* wurtzite AlN (P63mc), Hf on Al's site next to O on N's site, charge -1, spin 1/2, about Cs symmetry, nucleus: O with 3 Al at 1.78 to 1.94 Å and 1 Hf at 2.08 Å, part of the defect, 2.08 Å from the atom with the most spin: PBEsol on HSE06 geometries ¹⁷O A_iso 3.33 MHz, ¹⁷O anisotropic hfi parameter (A∥ − a)/2 -2.88 MHz, e²qQ/h for ¹⁷O 2.44 MHz, spin-up minus spin-down electron count in the atom's Voronoi cell 0.022 electrons
* alpha-Ge, substitutional silver impurity (Ag_Ge), at the measured lattice, charge -2, spin 1/2, about Cs symmetry, nucleus: Ge with 4 Ge at 2.44 to 2.45 Å, 3.99 Å from the atom with the most spin, mean of 3 alike: HSE06 (remark: probably depends on the cell's size; sensitive to the k-mesh; the isotropic part lacks core polarization) ⁷³Ge principal hyperfine coupling constant of smallest magnitude -5.47 MHz, ⁷³Ge A-tensor principal component (second largest in magnitude) -5.63 MHz, largest-magnitude principal value of the ⁷³Ge hyperfine tensor -9.28 MHz
* reaction Hf(CH3)2Cp2* + H* → Hf(CH3)2(Cp)* + CpH* on Si-terminated HfSi(210) (axes b < c < a): RPBE//rev-vdW-DF2 (remark: this method puts whole depositions too far uphill) reaction energy with each species adsorbed separately 0.29 eV
* In-Ga-Zn oxide (amorphous, 2:3:1 metal atomic ratio), O atom (neighbours Ga at 1.84 Å (which has 4 O), In at 2.10 Å (5 O), In at 2.18 Å (6 O)), quenched sample no. 8, free of defects, convolved with a 1 eV broadening function, energies calibrated on the observed peak of ZnO: r2SCAN with a full core hole (remark: not checked against measurements; a learned potential made the glass) X-ray absorption cross-section σ at O K-edge peak 1 of 4 1.25 Mb, O K-edge XANES peak height (absolute cross section, 2nd of 4 peaks) 0.64 Mb, O K-edge XANES intensity at the top of peak 3 of 4 (as a cross section) 0.72 Mb, absolute height of the 4th of 4 oxygen K-edge XAS peaks 0.45 Mb
* AlSb (F-43m), Ge on Al's site, charge -1, Ge relaxed off the site, like an interstitial beside a vacancy, no free-carrier scattering, 1e20 defects/cm³: PBEsol (partly with r2SCAN force constants) + T-matrix and Boltzmann transport (remark: the same calculation in r2SCAN missed its lab check on dopants that give free carriers; the defect's scattering is probably a little low; from a small supercell, whose images affect the defect strongly) κL at 200 K 20.6 W m-1 K-1, κL at 400 K 12.2 W m-1 K-1, κL at 600 K 8.88 W m-1 K-1
* hydroxylated m-ZrO₂(-111) (2.3 terminal OH, 2.3 bridging OH and 2.3 H₂O per nm²), reaction O-H* + SiH3(NiPr2) → O-SiH3* + HNiPr2 (first ligand exchange), 1.33 nm² slab cell: rev-vdW-DF2//r2SCAN+rVV10 (remark: not checked against measurements; other bonds change too) ΔE_ads before reaction (negative if bound) -0.79 eV, energy of the separated products relative to the separated reactants -0.22 eV, E(adsorbed products) − E(separated reactants), before desorption -1.12 eV, desorption energy of the gas-phase product 0.90 eV
* Ru (P63/mmc), Ti-S pair (Ti on Ru's site and S on Ru's site), 96-site supercell: PBEsol on rescaled r2SCAN geometries (remark: not checked against measurements; only an order of magnitude, with no vibrational entropy) log10 of the equilibrium association constant K = [XY]/([X][Y]) in dilute solution at 100 °C (pair and free-solute concentrations per host atom) 4.9, log10 of the equilibrium association constant K = [XY]/([X][Y]) in dilute solution at 400 °C (pair and free-solute concentrations per host atom) 3.1
* 4H-SiC (#186), complex of a magnesium dopant on a silicon site and a boron dopant on a carbon site (Mg_Si–B_C), C k site and Si k site, total magnetization 0 μB at defect charge -1 and 1 μB at -2, relaxed to a metastable local minimum at charge -1: HISS (remark: such values missed their lab check) free-to-bound emission linewidth at 0 K (electron capture in charge state -1) 0.46 eV, full width at half maximum of the emission band at 0 K for hole capture at charge -2 0.43 eV
* hydroxylated wurtzite ZnO(10-10), with 3.0 terminal OH, 3.0 bridging OH and 3.0 H2O per nm², O atom (in C2H3O2; bonded to C, and to Zn of the surface) of reacted acetic acid (split into C2H3O2 (on Zn) and H (on O)), coverage 0.75 per nm²: HSE06 ΔSCF on r2SCAN+rVV10 geometries (remark: other products may be lower) O 1s binding energy (referenced to the vacuum level of the adsorbate-free surface, calibrated to one measured line) 536.31 eV, O 1s binding energy shift relative to the substrate peak 1.36 eV
* gaseous TaOI, name: iodooxotantalum: binary-encounter-Bethe (BEB) theory on G0W0 levels//ωB97X-D3(BJ) (remark: not checked against measurements; a ground state's spin is unsure) maximum total electron-impact ionization cross section 12.4 Å², electron energy at the peak of the ionisation cross section 62 eV
* subsurface interstitial S under the W(100) surface, 1.2 S atoms/nm², most stable site 2.15 to 4.3 Å deep: RPBE on rescaled rev-vdW-DF2 geometries (remark: the same calculation in rev-vdW-DF2 missed its lab check on pure metals; a host atom moved far off its site) ΔE_abs of S vs. gas-phase H₂S − H₂ (negative = exothermic) 3.39 eV, energy relative to the adsorbed state S* 6.02 eV
* ordered Ga₀.₈₇₅Al₀.₁₂₅As (#216), strontium dopant on a gallium site (Sr_Ga), ordered-alloy host, Wyckoff position 24g, coordinated by 4 As atoms (mean bond length 2.46 Å): HSE06 (remark: this charge state isn't settled) closest strontium–arsenic distance, charge state +1 2.83 Å, magnitude of the Sr displacement from its lattice site for defect charge +1 1.04 Å
* cubic Sc2O3 (Ia-3), F on O's site next to Mg on Sc's site, charge 0, on the Sc site with 6 O at 2.12 Å, atom: Sc with 5 O at 2.05 to 2.15 Å and 1 F at 2.17 Å, 2.2 Å from the defect: r2SCAN QTAIM atomic charge of Sc in the ground state 2.07 e, Bader charge difference Δq of Sc (defective minus pristine crystal) 0.00 e
* Cl on O's site in amorphous InGaZnO4 of low density (5.53 g/cm³), charge +1, as a chloride ion, with Cl bonded to In at 2.49 Å, Zn at 2.74 Å: r2SCAN (remark: a learned potential made the glass) highest harmonic LVM wavenumber of the defect in a rigid host 262 cm^-1, Bader charge q_Bader of that Cl -0.69 e
* hydroxylated (101) face of α-cristobalite SiO₂ with 4.9 OH nm⁻² present as single silanols, band of the bend of OH bonded to Si (mixed with the Si-O stretch of OH bonded to Si; motion of the slab's own bonds; one mode per cell) at the reacting site before the step O-H* + BCl3 → O-BCl2* + HCl, lateral cell size 1.6 nm²: rev-vdW-DF2 (remark: not checked against measurements) surface-normal component of the infrared intensity per cell 11 km/mol
* reaction SiH3N(CH3)2* → N(CH3)2* + SiH3* on Co/Si-terminated CoSi(100) precovered with 1.9 (EtCp) per nm², simulation cell of 1.56 nm² in the surface plane: RPBE//rev-vdW-DF2 (remark: only an estimate, as no saddle converged; the clean surface's cell may differ in width) change in apparent activation energy relative to the clean surface, both measured from the gas phase 0.32 eV
* hydroxylated (001) surface of anatase TiO₂ with 4.7 terminal OH groups per nm², N atom (in C2H8NOTi; bonded to H, 2 C and Ti; donating an H bond to O) of the adsorbed product of the step (O)2Ti(NMe2)2* + H2O → (O)2Ti(NMe2)(OH)* + HNMe2 (earlier: Ti(NMe2)4 binds at O-H and loses NMe2 as HNMe2, then the grafted group loses NMe2 as HNMe2 to another O-H), coverage = 0.78/nm2: PBEsol ΔSCF on r2SCAN+rVV10 geometries (remark: not checked against measurements; the real surface's full reconstruction is left out; one NMe2 had taken a further hydrogen beforehand, which the equation doesn't show; the product may have lower forms) ΔEB(N 1s) relative to N bound to 2 C and Ti in TDMAT vapor 3.05 eV
* pristine Cu(111), surface Cu atom (bonded to 9 Cu, and to Si of the adsorbate; 0.1 Å above the adsorbate-free surface's top heavy atom) beside the adsorbed product of the step SiH2* → SiH* + H* (earlier: SiH4 dissociates at its bond to H, then the fragment gives H to the face), coverage = 1.14/nm2: RPBE ΔSCF on r2SCAN+rVV10 geometries (remark: its lab check passed, but had no case like this; the product may have lower forms) BE(Cu 2p3/2) relative to the Fermi edge with single-line experimental calibration 932.71 eV, Cu 2p3/2 binding energy shift relative to the substrate peak -0.10 eV
* cation-codoped polar orthorhombic ZrO₂ containing Ba (3.12% of cation sites) and Nb (6.25% of cation sites), stress-free, single Zr₂₉Nb₂BaO₆₄ special quasirandom structure, collective polarization reversal through the Pbcm intermediate with oxygen crossing the cation planes: r2SCAN (remark: the same calculation in r2SCAN+rVV10 missed its lab check; real films switch at far lower fields) intrinsic switching field from the maximum slope of the energy path, forward 13.9 MV/cm, intrinsic coercive field from max. dE/dP along the path, backward switching 15.0 MV/cm
* atomic carbon occupying a subsurface interstice of the stepped Rh(211) facet, C areal density 1.4 nm⁻², energetically preferred site in the top 2.15 Å of the solid: rev-vdW-DF2 ν_min(C) (lowest of 3 modes, fixed host) 498 cm^-1, frequency ν of the second stiffest of the three localized C modes with the host held fixed 540 cm^-1, ν_max(C) (highest of 3 modes, fixed host) 550 cm^-1
* Si DB with Si_2O backbonding near the HfO₂/Si(001) interface, 0.6 Å into the Si from interface 2, the lower (001) face of Si against HfO2, total charge 0, reaction: Si-H + H2O → Si-OH + H2: r2SCAN+rVV10 + transition-state theory with a kT/h prefactor (remark: one path at one site in one model; not checked against measurements) log10(kf/s⁻¹) with zero-point energy correction at 125 °C -6.7, log10(kf/s⁻¹) with zero-point energy correction at 400 °C 1.5, log10(k_reverse [s⁻¹]) at 125 °C, incl. ZPE -19.4, log10(k_reverse [s⁻¹]) at 400 °C, incl. ZPE -6.0
* initially bare Al(111), then modified (added F: 10.9 per nm²), recoil ejection of F from the surface, kick along the outward normal to the F atom, which has 1 F-Al bond to the surface and is outermost, 0.83 nm² cell at 0 K, one trajectory after a recoil of 8.906 eV: r2SCAN molecular dynamics change in potential energy ΔU at t = 5.88 fs 1.78 eV, change in potential energy ΔU at t = 12.74 fs 3.77 eV, change in potential energy ΔU at t = 19.54 fs 5.04 eV, change in potential energy ΔU at t = 29.22 fs 6.04 eV, change in potential energy ΔU at t = 40.29 fs 6.53 eV, change in potential energy ΔU at t = 50.22 fs 6.59 eV
* Ru substituting for Al at the coincidence interface of Al-terminated θ-CuAl2(001) with Ti(0001), most stable solute site, one solute atom every 1.08 nm², 3:15 match of surface cells, rotated 15°, Ti strained 0.1% and -3.6% in-plane: r2SCAN (remark: an idealized interface, with no sites tried inside the Ti; the partner has distorted; the host has moments that may be an artifact; the interface was relaxed in a higher electronic state) minimum Ru-Ti distance from the solute 2.43 Å, minimum Ru-Al distance from the solute 2.50 Å, minimum Ru-Cu distance from the solute 2.82 Å, Voronoi cell volume of the Ru solute 14.8 Å3
* hydroxylated α-Al₂O₃(0001), with 15.3 bridging OH per nm², reaction O-H* + Al(iBu)3 → O-Al(iBu)2* + isobutane (first ligand exchange), periodic cell with a 1.37 nm² cross section: r2SCAN+rVV10 pre-reaction HOMO level of the slab relative to E_vac -5.57 eV, lowest unoccupied eigenvalue of the slab prior to the step (E_vac = 0) -0.60 eV, out-of-plane dipole moment change per cell from the starting surface to the transition state (outward positive) -0.60 e Å
* a Ge dangling bond (backed by three Ge) near the interface of GeO2 on Ge(110), 0.7 Å into the Ge from interface 2: HSE06 (remark: one site in one model; this method failed its lab check on Si and SiC) ε(0/-1) − E_VBM, Ge 0.15 eV, depth of the (0/-1) transition level below the Ge conduction band edge 0.52 eV, trap energy ET − EV for the 0/-1 transition, with respect to the a-GeO₂ valence band 3.56 eV, E_CBM(a-GeO₂) − ε(0/-1) 1.63 eV
* fully strained Al₀.₂₅Ga₀.₇₅N epilayer on GaN(0001), Ga atom (bonded to 3 N at 1.87 Å; 2.4 Å from the defect's centre; 1.7 Å into the Al0.25Ga0.75N from the interface at the Ga face (0001) of GaN) at an N vacancy (charge +3; 1.0 Å into the Al0.25Ga0.75N from the interface at the Ga face (0001) of GaN) in a stack: HSE06 (remark: one small model of the interface; the alloy is an ordered stand-in) IAO-derived net atomic charge q(Ga) in the ground state 0.88 e
* amorphous Ga-Zn oxide (Ga:Zn = 1:1), Ga atom (bonded to 4 O; 2.86 Å from the defect) at an O vacancy holding two H (charge 0; as two H on metals; the missing O was bonded to 2 Ga and 1 Zn; nearest metals Ga at 1.7 Å, Ga at 2.9 Å, Ga at 3.1 Å, Zn at 3.6 Å and Ga at 3.7 Å): HSE06 on r2SCAN geometries (remark: such values missed their lab check; a learned potential made the glass; includes a lasting rearrangement of the glass) ⁷¹Ga NMR quadrupolar coupling parameter C_Q 20.1 MHz
* monoclinic Ga₂O₃, complex of the gallium self-interstitial and an indium dopant on a gallium site (Gaᵢ–In_Ga), lowest-energy configuration for each charge state: DD-r2SCAN (remark: not checked against measurements) minimum principal component of the elastic dipole tensor, charge state +1, Fermi level at the valence band maximum (positive for expansion) 30.2 eV, elastic dipole tensor, middle principal component, q = +1, EF at VBM, positive if the defect expands the lattice 34.2 eV, most positive principal value of the elastic dipole tensor for charge state +1, Fermi level pinned at the VBM (positive for an expansive defect) 40.6 eV
* amorphous In-Ga-Zn oxide (In:Ga:Zn = 3:2:1), In atom (neighbours O at 2.16, 2.20, 2.23, 2.27 and 2.29 Å; H at 1.84 Å; nearest metal Ga at 3.13 Å; 1.84 Å from the defect) at interstitial H (charge -1; as H on metal; nearest metals In at 1.8 Å, In at 1.9 Å, Ga at 2.9 Å, Ga at 3.0 Å and Ga at 3.1 Å): r2SCAN (remark: not checked against measurements; a learned potential made the glass; usually not the lowest form at this charge; includes a lasting rearrangement of the glass; without the cell's charged background, about 0.2 eV higher per unit of positive charge; with the core hole its sign may differ) initial-state chemical shift of the In 1s binding energy from its mean in the defect-free film 0.41 eV, In 1s binding energy shift without final-state effects, relative to the same atom in the absence of the defect 0.07 eV
* Si dangling bond (backed by two Si and one O) with added O near the interface of SiO2 on Si0.75Ge0.25(001) strained to Si, Si₀.₇₅Ge₀.₂₅ side of interface 2, d = 0.8 Å: HISS (remark: one site in one model; one charge is only metastable; a lower structure may be missing; the passivant also bonds to other atoms; the same calculation in HSE06 missed its lab check) thermodynamic charge transition level ε(+1/0) referenced to the Si₀.₇₅Ge₀.₂₅ valence band maximum -0.06 eV
* bare Mo(110) surface, band of the rock of CH3 bonded to three Mo (the higher in wavenumber of 2 such; one mode per cell) at the reacting site after the step GaMe3 → GaMe2* + Me*, lateral cell size 1.1 nm²: PBEsol (remark: such values missed their lab check in r2SCAN+rVV10; the product may have lower forms) harmonic vibrational wavenumber ν̃ 536 cm^-1
* thermal atomic layer deposition of MoSi₂ on the Si-terminated (10-11) surface of hexagonal MoSi₂ using MoCl₅ followed by SiH₃CH₃, doses: 10 Pa for 2 s then 100 Pa for 10 s, with 5 s purges: a mean-field microkinetic model on rev-vdW-DF2 (worse than guessing on published processes) (remark: this model missed its lab check; some by-products' volatility is assumed; saturation is unsure, as dense layers rebuild the surface; no growth of MoSi2, with solid MoC favoured; that may be false, as this functional puts deposition too far uphill) net number of Mo atoms deposited per unit area per cycle at 100 °C 0.00 atoms/nm², net number of Si atoms deposited per unit area per cycle at 100 °C 0.00 atoms/nm²